Calculated properties

Q: What does GGA-PBE give for the (11-20) MoWB4 surface [R3m] (7.5 Å thick film)?
A: The mean density of states in a window of roughly ±0.2 eV centred on EF is 0.440 states/eV per atom.

Task: estimate the GGA-PBEsol result for the (100) MoTiGe2Si2 surface [C2] (6.3 Å thick film).
Answer: vacuum work function 4.42 eV

Q: What does Stillinger-Weber (force field) give for ZnHg4Te5 [Imm2] (remark: without LO-TO splitting)?
A: The ω_max(Γ) is 257 1/cm.

Task: estimate the r²SCAN result for TiSnSe4 [P3m1].
Answer: computed ε(lowest unoccupied) − ε(highest occupied) 0.148 eV